Computed values

[transition-state theory on rev-vdW-DF2//r2SCAN+rVV10] clean TiN(100), reaction Mo(PhEt)2 → Mo(PhEt)* + PhEt* (Mo(PhEt)2 = bis(ethylbenzene)molybdenum) at a full inhibitor layer of 3-hexyne (bound by hexyne → C6H9* + ½ H2; 2.8 per nm²), less one molecule per cell,, 1.78 nm² periodic slab, gas held at 10 Pa (remark: not checked against measurements; a by-product's leaving isn't counted; a structure isn't fully relaxed; from a constrained structure, not a true saddle; other bonds change too; the inhibitors move aside, over an unknown barrier; with estimated vibrations): base-10 logarithm of the per-site net rate in s⁻¹ at 150 °C, assuming no competing reactions = -12.9, base-10 logarithm of the per-site net rate in s⁻¹ at 250 °C, assuming no competing reactions = -10.8, base-10 logarithm of the per-site net rate in s⁻¹ at 350 °C, assuming no competing reactions = -9.6
[transition-state theory on optB88-vdW//r2SCAN+rVV10] pristine Ru(0001), reaction MoO2Cl2 → MoO2Cl* + Cl* at a full inhibitor layer of trimethoxy(propyl)silane (bound by Si(nPr)(OMe)3 → SiC6H15O3* + ½ H2; 1.9 per nm²), less one molecule per cell,, 1.57 nm² periodic slab, gas held at 10 Pa (remark: not checked against measurements; an upper limit; with estimated vibrations): base-10 logarithm of the per-site net rate in s⁻¹ at 250 °C, assuming no competing reactions = 4.2, base-10 logarithm of the per-site net rate in s⁻¹ at 400 °C, assuming no competing reactions = 4.2, base-10 logarithm of the per-site net rate in s⁻¹ at 550 °C, assuming no competing reactions = 4.1
[transition-state theory on ωB97M-V//r2SCAN+rVV10] amorphous SiO2 with 4.1 OH per nm², reaction O-H* + HfCl4 → O-HfCl3* + HCl at a full inhibitor layer of trimethoxy(propyl)silane (bound by Si(nPr)(OMe)3 + H* → SiC5H13O2* + CH4O; 2.8 per nm²), less one molecule per cell,, 1.45 nm² cell, gas at 10 Pa (remark: not checked against measurements; an unconfirmed saddle; one patch of a glass that a learned potential made; the separated products may be too high; the slab has a lower form; with estimated vibrations): base-10 logarithm of the per-site net rate in s⁻¹ at 150 °C, assuming no competing reactions = 4.2, base-10 logarithm of the per-site net rate in s⁻¹ at 250 °C, assuming no competing reactions = 4.1, base-10 logarithm of the per-site net rate in s⁻¹ at 350 °C, assuming no competing reactions = 4.1
[transition-state theory on r2SCAN+rVV10] pristine W(110), reaction MoCl5 → MoCl4* + Cl* at a full inhibitor layer of (dimethylamino)trimethylsilane (bound by SiMe3(NMe2) → SiC5H14N* + ½ H2; 2.0 per nm²), 1.48 nm² periodic slab, gas held at 10 Pa (remark: not checked against measurements; from a constrained structure, not a true saddle; the inhibitors move aside, over an unknown barrier; the product can fall back, so it assumes a further step that takes 1 s; with estimated vibrations): base-10 logarithm of the per-site net rate in s⁻¹ at 250 °C, assuming no competing reactions = -0.8, base-10 logarithm of the per-site net rate in s⁻¹ at 400 °C, assuming no competing reactions = -0.4, base-10 logarithm of the per-site net rate in s⁻¹ at 550 °C, assuming no competing reactions = -0.2